Calculated properties

We ran r²SCAN on CaAu5Zn in I-4m2 and found that its mean imaginary part of the interband dielectric function from 800 to 2500 nm is 41. We ran r²SCAN on Zr2MnAl3 in P63/mmc and found that its dNN(Al–Al) is 2.63 angstrom, its shortest Mn–Al distance is 2.65 angstrom and its shortest Zr–Al distance is 3.07 angstrom. We ran r²SCAN on Lu2In in P63/mmc and found that its rigidity modulus is 36.1 GPa, its tensile modulus is 91.1 GPa, its Poisson's ratio is 0.26, its ρ_calc is 9.91 g cm⁻³, its modulus of hydrostatic compression is 63.6 GPa and its A^U is 0.43. When LiVCl3 in C2/m is calculated with r2SCAN+U, the E_above_hull is 23 meV/atom and the ρ_calc is 2.57 g cm⁻³. When C13H16AuCl3N2 in P-1 is calculated with r2SCAN+rVV10, the heat of formation is -0.12 eV atom⁻¹. When Li2CuI3 in Cc is calculated with r2SCAN+rVV10, the ⟨V_Bader⟩(Li) is 4.1 Å^3, the ⟨V_Bader⟩(Cu) is 17.0 Å^3 and the ⟨V_Bader⟩(I) is 51.7 Å^3. When FeScF6 in Fm-3m is calculated with r2SCAN+U, the largest on-site spin moment (sphere-integrated) is 4.12 μ_B. We ran r2SCAN+rVV10 on RbCrP2Se2S5 in C2 and found that its unsigned quadrupole coupling constant (QCC) of Cr is 0.597 MHz, its highest NQR transition frequency for Cr is 0.299 MHz, its electric field gradient Vzz at P is 3.15 ×10²¹ V/m², its phosphorus electric field gradient (EFG) asymmetry parameter is 0.27, its electric field gradient Vzz at Se is 41.7 ×10²¹ V/m² and its selenium electric field gradient (EFG) asymmetry parameter is 0.47.